TeSe5 (C2) by r2SCAN+rVV10 -> hole effective mass at 3° from the c axis 0.23 m0, hole mass along the b-axis 0.46 m0, effective hole mass along a direction tilted 3° from the normal to the b–c plane 0.61 m0
Ga<sub>5</sub>V<sub>6</sub> (P6<sub>3</sub>/mmc) by DFT (r2SCAN) -> ω<sub>p</sub> 1.72 eV, square root of the mean-square Fermi velocity 1.80 ×10⁵ m/s, interconnect figure of merit ρλ 31.7 ×10⁻¹⁶ Ω m², minimum unscreened plasma frequency 1.65 eV, max. plasma freq. 1.85 eV, ρ × λ (best axis) 28.2 ×10⁻¹⁶ Ω m²
K3NdSm2Se6 (C2/m) by r2SCAN+rVV10 -> electron effective mass along [010] 0.46 m0, electron effective mass along [100] 0.46 m0, electron effective mass perpendicular to the ab plane 0.72 m0
TaHf<sub>4</sub>Sc<sub>3</sub>N<sub>8</sub> (R-3m) by DFT (r2SCAN) -> CIELAB lightness L* 94, a* -9, CIELAB yellow-blue coordinate b* 31, CIE 1976 a,b chroma 32
CuAgLa<sub>2</sub>O<sub>2</sub>S<sub>2</sub> (P-4m2) by DFT (r2SCAN) -> n-type DOS effective mass 0.41 m0, effective density of states at the conduction band edge at 300 K 6.5e+18 cm^-3, CB1–CB2 separation 0.60 eV, effective mass (holes) 1.1 m0, hole density-of-states effective mass 2.1 m0, N<sub>v</sub> at 300 K 7.8e+19 cm^-3
C<sub>8</sub>H<sub>3</sub>Cl<sub>2</sub>CuNO<sub>4</sub> (P2<sub>1</sub>/c) by r2SCAN+rVV10 -> number of 3d electrons per copper atom in filled states 9.2, centre of gravity of the occupied Cu 3d states with respect to the top of the valence band -2.64 eV, number of 2p electrons per carbon atom in filled states 2.3, centre of gravity of the occupied C 2p states with respect to the top of the valence band -5.79 eV, number of 2p electrons per oxygen atom in filled states 4.6, centre of gravity of the occupied O 2p states with respect to the top of the valence band -4.72 eV
EuCaLi<sub>2</sub>F<sub>8</sub> (I-4) by hybrid DFT (HSE06) -> calculated band gap 0.4 eV
IrNiMg (Imma) by DFT (r2SCAN) -> C<sub>11</sub> 255 GPa, C<sub>12</sub> 117 GPa, C<sub>13</sub> 117 GPa, C<sub>22</sub> 316 GPa, C<sub>23</sub> 163 GPa, C<sub>33</sub> 240 GPa
CaY4S6 (Cmcm) by DFT (r2SCAN) -> ω<sub>p</sub> 2.86 eV, square root of the mean-square Fermi velocity 4.95 ×10⁵ m/s, interconnect figure of merit ρλ 32.0 ×10⁻¹⁶ Ω m², minimum unscreened plasma frequency 0.63 eV, max. plasma freq. 3.64 eV, ρ × λ (best axis) 20.8 ×10⁻¹⁶ Ω m²
GaNd<sub>3</sub>O<sub>6</sub> (Cmc2<sub>1</sub>) by hybrid DFT (HSE06) (remark: 4f levels left out) -> calculated direct band gap 5.45 eV
Fe<sub>7</sub>O<sub>8</sub> (P-1) by r2SCAN+U -> depth of the opposite-spin VBM below the overall VBM 0.09 eV, opposite-spin CBM relative to the overall CBM 0.41 eV
K3Tl3PbBr8 (R-3m) by r2SCAN+rVV10 shifted to the HSE06 gap -> photon energy hν at the 1 per micron onset of direct absorption 4.42 eV, calculated blueshift of the absorption onset from the bandgap 0.23 eV, photon energy hν at the 10 per micron onset of direct absorption 4.97 eV, direct absorption coefficient at 589 nm 0.00 per μm, ideal PCE at 0.5 μm absorber thickness (direct transitions only) 0.0 %
MoNbFeO<sub>6</sub> (P4<sub>2</sub>nm) by r2SCAN+U shifted to the HSE06 gap -> calculated blueshift of the absorption onset from the bandgap 0.34 eV, photon energy hν at the 10 per micron onset of direct absorption 2.69 eV, direct absorption coefficient at 589 nm 1.3 per μm, ideal PCE at 0.5 μm absorber thickness (direct transitions only) 22.3 %
shortite Na<sub>2</sub>Ca<sub>2</sub>C<sub>3</sub>O<sub>9</sub> by DFT (r2SCAN) -> distance between the nearest carbon and oxygen atoms 1.28 Å, distance between the nearest sodium and oxygen atoms 2.29 Å, distance between the nearest calcium and oxygen atoms 2.39 Å
Cs3VF6 (P21/c) by r2SCAN+U -> local magnetic moment on V 1.55 μ_B
AlPdZr (Cmcm) by DFT (r2SCAN) -> ω<sub>p</sub> 4.55 eV, square root of the mean-square Fermi velocity 4.52 ×10⁵ m/s, interconnect figure of merit ρλ 12.2 ×10⁻¹⁶ Ω m², minimum unscreened plasma frequency 3.96 eV, max. plasma freq. 5.34 eV, ρ × λ (best axis) 9.59 ×10⁻¹⁶ Ω m²
Hf4NbC5 (I4/m) by DFT (r2SCAN) (remark: metallic, and in good metals electrons carry most of the heat) -> bulk modulus divided by modulus of rigidity 1.27, P-wave velocity V<sub>P</sub> 6.73 km s⁻¹, transverse sound velocity 4.17 km s⁻¹, mean acoustic wave velocity 4.60 km s⁻¹, Debye temp. 595 K, minimum phonon thermal conductivity 1.6 W/mK
C<sub>15</sub>H<sub>10</sub>F<sub>5</sub>NO (Cc) by r2SCAN+rVV10 -> electron mass 4° off the c-axis 16 m0
Ru6Al5Si (Cmmm) by DFT (r2SCAN) -> number of 4d electrons per ruthenium atom in filled states 7.6, occupied Ru 4d band center relative to the Fermi level -2.26 eV, number of 3p electrons per aluminum atom in filled states 2.0, occupied Al 3p band center relative to the Fermi level -3.83 eV, number of 3p electrons per silicon atom in filled states 2.5, occupied Si 3p band center relative to the Fermi level -4.39 eV
Zn<sub>2</sub>Pd<sub>3</sub>Y (P6/mmm) by DFT (r2SCAN) -> width of the hyperbolic region 0.00 eV, mean imaginary dielectric constant ε₂ due to interband transitions at wavelengths of 800 to 2500 nm 35
La<sub>4</sub>SiAsTe<sub>2</sub> (P2/m) by r2SCAN+rVV10 -> Fermi-level density of states g(E<sub>F</sub>) in the presence of SOC 0.31 per eV per atom
HgNiCl5 (C2/c) by r2SCAN+U+rVV10 -> effective mass of electrons 2.40 m0
Ga<sub>2</sub>Ni<sub>3</sub>V (P4/mmm) by DFT (r2SCAN) -> unscreened Drude plasma frequency ħω_p 4.12 eV, smallest principal Drude plasma energy ħω_p 3.51 eV, lowest plasmon frequency 15.21 eV, opaque-surface solar absorptance α<sub>sol</sub> 43 %, daylight transmittance of a 10 nm film 26 %, width of the hyperbolic region 0.00 eV
Fe<sub>2</sub>ScLaGe<sub>2</sub>C (Cm) by DFT (r2SCAN) -> ρ × λ (worst axis) 98.1 ×10⁻¹⁶ Ω m²
Sn<sub>2</sub>Pt<sub>3</sub>Pd<sub>2</sub> (C2/m) by DFT (r2SCAN) -> imaginary dielectric function ε<sub>2</sub> (interband only) at 3 eV 11, imaginary dielectric function ε<sub>2</sub> (interband only) at 5 eV 6.7
InAuZrSc (P4mm) by DFT (r2SCAN) -> electric field gradient V<sub>zz</sub> at Sc -0.25 ×10²¹ V/m², (V<sub>xx</sub> − V<sub>yy</sub>)/V<sub>zz</sub> at the Sc site 0.00, magnitude of the Sc quadrupole coupling constant 1.33 MHz, highest ν<sub>NQR</sub>(Sc) 0.284 MHz, electric field gradient V<sub>zz</sub> at Zr 4.09 ×10²¹ V/m², (V<sub>xx</sub> − V<sub>yy</sub>)/V<sub>zz</sub> at the Zr site 0.00
PbFe(TeO3)2 (C2/c) by r2SCAN+U+rVV10 -> net spin moment 0.4 μ_B/atom
BeGaVO4 (Cmcm) by r2SCAN+U -> effective mass of electrons 9.50 m0
Al<sub>12</sub>CuY<sub>4</sub> (Im-3m) by DFT (r2SCAN) -> bulk elastic modulus 83 GPa
AlRu<sub>5</sub>Sc<sub>4</sub> (P4/mmm) by DFT (r2SCAN) -> C<sub>11</sub> 266 GPa, C<sub>12</sub> 105 GPa, C<sub>13</sub> 103 GPa, C<sub>33</sub> 283 GPa, C<sub>44</sub> 55.9 GPa, C<sub>66</sub> 55.4 GPa
CrKRbS<sub>3</sub> (C2/c) by r2SCAN+rVV10 -> avg. Bader vol. (Rb) 28.9 Å³, avg. Bader vol. (K) 21.0 Å³, avg. Bader vol. (Cr) 10.1 Å³, avg. Bader vol. (S) 32.5 Å³
Pd<sub>2</sub>Mg<sub>10</sub>Sr (Fmmm) by DFT (r2SCAN) -> volume-normalised absorption cross-section of a small spherical particle in water over 400–700 nm 19 μm²/μm³, volume-normalised absorption cross-section of a small spherical particle in water over 700–1350 nm 2.8 μm²/μm³